{"formula": "bcc Au", "xc": "r2SCAN", "density of states within about 0.2 eV of the Fermi level [states/eV per atom]": 0.272, "mean Fermi velocity [10⁵ m/s]": 14.63}
{"formula": "Sb₂SSeI₂", "sg": "P2₁/m", "case": "uniaxially strained by -0.8% along [001]", "xc": "PBE+D3(BJ)", "electron effective mass [m_e]": 0.35}
{"formula": "SnCdS₃", "sg": "R32", "xc": "PBEsol", "calculated band gap [eV]": 0.0}
{"formula": "Cu₅Ni", "sg": "P3̄m1", "xc": "PBE", "density of states within about 0.2 eV of the Fermi level [states/eV per atom]": 0.439}
{"formula": "SnGeSi₂O₈", "sg": "Cmmm", "xc": "PBEsol", "volume [Å³/atom]": 9}
{"formula": "CdMnTe2", "sg": "Cm", "case": "+1.5% biaxial strain in the (001) plane", "xc": "PBEsol", "remark": "doubtful", "hole mass (harmonic mean over directions) [m_e]": 0.371}
{"formula": "cuprite-type Ag₂O", "xc": "PET-MAD-S 1.6 (machine-learned potential)", "lowest optical phonon at the zone centre (negative if imaginary) [cm⁻¹]": 41.96}
{"formula": "CaPbS2", "sg": "R-3m", "xc": "rSCAN", "volume [Å³/atom]": 25}
{"formula": "B₁₃Si₂", "sg": "R3̄m", "xc": "PBE", "volume [Å³/atom]": 9}
{"formula": "full-Heusler SnFe₂Ti", "case": "(001) biaxial strain, ε∥ = -1.5%, ε⊥ = 0", "xc": "PET-OMAD-S (machine-learned potential)", "remark": "without LO-TO splitting", "highest zone-center phonon [cm-1]": 283}
{"formula": "Sn3GeSe4", "sg": "Imma", "xc": "MACE-MPA-0 (machine-learned potential)", "highest zone-centre vibration of the computed cell [cm⁻¹]": 183.9}
{"formula": "Cd₂Hg₂S₃Se", "sg": "P3m1", "case": "biaxially strained by -0.5% in the (112̄0) plane", "xc": "r2SCAN", "volume [Å³/atom]": 27}
{"formula": "Cu₃Co", "sg": "Pmmm", "case": "biaxially strained by +3% in the (001) plane", "xc": "RPBE", "magnetic moment [μB/atom]": 0.4}
{"formula": "Zn2In2O5", "sg": "P63/mmc", "xc": "PBE", "elastic Debye temperature [K]": 377.1}
{"formula": "NbW₂GeSi₅", "sg": "Cm", "xc": "PBE", "density [g/cm³]": 8.674, "mean distance to the nearest neighbour [Å]": 2.646, "lattice constant a [Å]": 8.688, "lattice constant b [Å]": 3.263, "lattice constant c [Å]": 9.821, "β of the conventional cell [°]": 112.1}
{"formula": "Mg₃SeTe₂", "sg": "Imm2", "case": "biaxially strained by +2.25% in the (010) plane", "xc": "CHGNet 0.3.0 (machine-learned potential)", "energy relative to the unstrained cell [meV/atom]": 3.774, "mean in-plane stress, positive in tension [GPa]": 0.880}